monoclinic Ag₄TeO₅ (C2/c) by GW (G₀W₀@HSE06) => quasi-particle pole strength at the valence band top 0.77, Z factor at the conduction band edge 0.81
hexagonal SrAgAs (strontium silver arsenide) (P6₃/mmc) by GW (G₀W₀@HSE06) => quasi-particle pole strength at the valence band top 0.72, Z factor at the conduction band edge 0.73
layered perovskite KLaTiO₄ by GW (G₀W₀@r2SCAN) => quasi-particle pole strength at the valence band top 0.76, Z factor at the conduction band edge 0.76
rhombohedral CsLuS₂ (cesium lutetium sulfide) (R-3m) by GW (G₀W₀@r2SCAN) => quasi-particle pole strength at the valence band top 0.78, Z factor at the conduction band edge 0.82
stannite Cu₂HgGeS₄ (I-42m) by GW (G₀W₀@r2SCAN) => quasi-particle pole strength at the valence band top 0.65, Z factor at the conduction band edge 0.71
Ag2HgGeTe4 (I-4) by GW (G₀W₀@HSE06) => quasi-particle pole strength at the valence band top 0.75, Z factor at the conduction band edge 0.76
chalcopyrite CuInTe₂ by GW (G₀W₀@r2SCAN) => quasi-particle pole strength at the valence band top 0.71, Z factor at the conduction band edge 0.75
Cs2AgInCl6 double perovskite (Fm-3m) by GW (G₀W₀@r2SCAN) => quasi-particle pole strength at the valence band top 0.77, Z factor at the conduction band edge 0.82
CuPS3 (P42/mnm) by GW (G₀W₀@r2SCAN) => quasi-particle pole strength at the valence band top 0.70, Z factor at the conduction band edge 0.75
Na2Cu2ZrS4 (C2/m) by GW (G₀W₀@HSE06) => quasi-particle pole strength at the valence band top 0.75, Z factor at the conduction band edge 0.78
AgHg2InSe4 (Cm) by GW (G₀W₀@HSE06) => quasi-particle pole strength at the valence band top 0.70, Z factor at the conduction band edge 0.72
tetragonal BaSrCu₂S₂F₂ (P4mm) by GW (G₀W₀@r2SCAN) => quasi-particle pole strength at the valence band top 0.73, Z factor at the conduction band edge 0.81
PbCl2-type ThS2 (Pnma) by GW (G₀W₀@r2SCAN) => quasi-particle pole strength at the valence band top 0.77, Z factor at the conduction band edge 0.79
orthorhombic Cu₂ZnSiSe₂S₂ (Fmm2) by GW (G₀W₀@r2SCAN) => quasi-particle pole strength at the valence band top 0.72, Z factor at the conduction band edge 0.79
tetragonal La₅InS₈ (lanthanum indium sulfide) (I-4) by GW (G₀W₀@r2SCAN) => quasi-particle pole strength at the valence band top 0.77, Z factor at the conduction band edge 0.77
orthorhombic CuGaSeS (I2₁2₁2₁) by GW (G₀W₀@r2SCAN) => quasi-particle pole strength at the valence band top 0.71, Z factor at the conduction band edge 0.78